Simulation summary

tetragonal Zn3MgS4 (I-42m, no. 121), N_S | r²SCAN with HSE06 band edges (remark: further charges may be stable) | zero-phonon line for electron capture in charge state 0 2.85 eV | E_rel (e⁻ capture at q = 0) 0.52 eV | average phonon energy ⟨ħω⟩ for electron trapping at a defect of charge 0 40 meV | lower bound on the HR factor for electron capture at charge 0 13.0 | classical CC-diagram barrier to nonradiative electron trapping by a defect of charge 0 2.59 eV | peak photon energy emitted if electron capture by the 0 charge state is radiative 2.32 eV
chalcopyrite GaInP2 (I-42d, no. 122), P_Ga | r²SCAN with HSE06 band edges | zero-phonon line for hole capture in charge state +1 1.06 eV | relaxation energy for hole capture in charge state +1 0.30 eV | ⟨ħω⟩ (h⁺ capture, initial q = +1) 33 meV | lower bound on the Huang–Rhys factor S for hole capture in charge state +1 9.0 | classical nonradiative hole-trapping barrier (defect charge +1 before capture) 0.48 eV | PL band maximum ħω_max for radiative capture of a VBM hole in charge state +1 0.76 eV
tetragonal GaInAg2Te4 (I-4, no. 82), V_Te | r²SCAN+rVV10 with HSE06 band edges | zero-phonon line for electron capture in charge state 0 0.64 eV | E_rel (e⁻ capture at q = 0) 0.60 eV
γ-Ca2SiO4, V_O, Wyckoff position 8d at (0.16, 0.56, 0.3) | r²SCAN with HSE06 band edges (remark: further charges may be stable) | zero-phonon line for hole capture in charge state +1 3.23 eV | relaxation energy for hole capture in charge state +1 2.78 eV | ⟨ħω⟩ (h⁺ capture, initial q = +1) 44 meV | lower bound on the Huang–Rhys factor S for hole capture in charge state +1 63.5 | classical nonradiative hole-trapping barrier (defect charge +1 before capture) 0.02 eV